monoclinic HfO₂ [P2₁/c], Cu interstitial defect (Cuᵢ), charge 0, spin 1/2, about C1 symmetry, nucleus: O with 1 Cu at 1.96 Å and 3 Hf at 2.11 to 2.16 Å, 1.96 Å from the atom with the most spin by PBEsol on HSE06 geometries (remark: this charge is never the stable one) => isotropic hyperfine parameter a for ¹⁷O -23.6 MHz, ¹⁷O dipolar hyperfine coupling T (A∥ = a_iso + 2T) -10.9 MHz, eQV_zz/h at the ¹⁷O nucleus -2.22 MHz, net spin within the atom's Voronoi cell 0.069 electrons
c-In₂O₃, Co-on-In substitution (Co_In), charge +1, spin 1/2, on the In site with 6 O at a mean 2.18 Å, about S6 symmetry, nucleus: O with 1 Co at 1.94 Å and 3 In at 2.22 to 2.27 Å, 1.94 Å from the atom with the most spin, mean of 6 alike by r²SCAN on HSE06 geometries (remark: in a test radical the isotropic part was over 25% off the all-electron value) => isotropic hyperfine parameter a for ¹⁷O -0.76 MHz, ¹⁷O dipolar hyperfine coupling T (A∥ = a_iso + 2T) 6.42 MHz
InGaZnO₄ [P2/m], native O interstitial (Oᵢ), Ga and Zn ordered in rows, charge -1, spin 1/2, about Cs symmetry, nucleus: O with 1 Ga at 1.96 Å and 3 In at 2.12 to 2.34 Å, 4.45 Å from the atom with the most spin by DD-PBE0 on HSE06 geometries (remark: this charge is never the stable one; the state is in doubt) => isotropic hyperfine parameter a for ¹⁷O -26.4 MHz, ¹⁷O dipolar hyperfine coupling T (A∥ = a_iso + 2T) -10.5 MHz, eQV_zz/h at the ¹⁷O nucleus 1.48 MHz, net spin within the atom's Voronoi cell 0.059 electrons
quartz (SiO₂) [P3₂21], C–O defect pair (C_Si–Oᵢ), charge -1, spin 1/2, about C1 symmetry, nucleus: O with 1 C at 1.32 Å and 1 Si at 1.84 Å, part of the defect, 2.17 Å from the atom with the most spin by DD-PBE0 on HSE06 geometries (remark: this charge is never the stable one) => isotropic hyperfine parameter a for ¹⁷O -38.7 MHz, ¹⁷O dipolar hyperfine coupling T (A∥ = a_iso + 2T) -23.4 MHz, eQV_zz/h at the ¹⁷O nucleus -10.5 MHz, net spin within the atom's Voronoi cell 0.117 electrons
monoclinic ZrO2 [P21/c], Cl on O's site, charge +2, spin 1/2, on the O site with 3 Zr at a mean 2.09 Å, about C1 symmetry, nucleus: O with 3 Zr at 2.06 to 2.15 Å, 2.66 Å from the atom with the most spin by r²SCAN on HSE06 geometries (remark: this charge is never the stable one; in a test radical the isotropic part was over 25% off the all-electron value) => isotropic hyperfine parameter a for ¹⁷O -6.92 MHz, ¹⁷O dipolar hyperfine coupling T (A∥ = a_iso + 2T) -7.51 MHz
beta-Ga2O3 [C2/m], Mg on Ga's site next to interstitial H, charge +1, spin 1/2, on the Ga site with 6 O at a mean 2.00 Å, about C1 symmetry, nucleus: O with 2 Ga at 1.82 Å and 1 Mg at 1.97 Å, 2.83 Å from the atom with the most spin by HSE06 => isotropic hyperfine parameter a for ¹⁷O -6.13 MHz, ¹⁷O dipolar hyperfine coupling T (A∥ = a_iso + 2T) -5.64 MHz, eQV_zz/h at the ¹⁷O nucleus 5.60 MHz, η_Q 0.51, net spin within the atom's Voronoi cell 0.030 electrons, atomic s spin population ρ_s (PAW sphere) 0.001 electrons
alpha-Al2O3 [R-3c], C on O's site, charge -1, spin 1/2, about C2 symmetry, nucleus: O with 4 Al at 1.80 to 2.09 Å, 2.64 Å from the atom with the most spin, mean of 2 alike by DD-PBE0 on HSE06 geometries => isotropic hyperfine parameter a for ¹⁷O -1.49 MHz, ¹⁷O dipolar hyperfine coupling T (A∥ = a_iso + 2T) -1.22 MHz, net spin within the atom's Voronoi cell 0.005 electrons
anatase TiO2 [I41/amd], Cu on Ti's site, charge 0, spin 3/2, about C2v symmetry, nucleus: O with 3 Ti at 1.92 to 2.00 Å, 3.83 Å from the atom with the most spin, mean of 4 alike by r²SCAN on HSE06 geometries (remark: a lower, rearranged state exists; in a test radical the isotropic part was over 25% off the all-electron value) => isotropic hyperfine parameter a for ¹⁷O -3.43 MHz, ¹⁷O dipolar hyperfine coupling T (A∥ = a_iso + 2T) -2.70 MHz
wurtzite ZnO [P6₃mc], F–N defect pair (F_O–N_O), charge +1, spin 1/2, about Cs symmetry, nucleus: O with 4 Zn at 1.93 to 1.98 Å, 3.21 Å from the atom with the most spin, mean of 2 alike by PBEsol on HSE06 geometries => isotropic hyperfine parameter a for ¹⁷O -0.94 MHz, ¹⁷O dipolar hyperfine coupling T (A∥ = a_iso + 2T) -2.65 MHz, eQV_zz/h at the ¹⁷O nucleus -0.56 MHz, net spin within the atom's Voronoi cell 0.015 electrons
HfZrO₄ [Pc], Al-on-Hf substitution (Al_Hf), polar orthorhombic phase, Hf and Zr in alternate (001) planes, charge +1, spin 1, about C1 symmetry, nucleus: O with 2 Zr at 2.04 to 2.16 Å and 1 Hf at 2.05 Å, 2.72 Å from the atom with the most spin by PBEsol on HSE06 geometries (remark: a lower, rearranged state exists) => isotropic hyperfine parameter a for ¹⁷O -4.46 MHz, ¹⁷O dipolar hyperfine coupling T (A∥ = a_iso + 2T) -5.53 MHz, eQV_zz/h at the ¹⁷O nucleus -1.84 MHz, net spin within the atom's Voronoi cell 0.069 electrons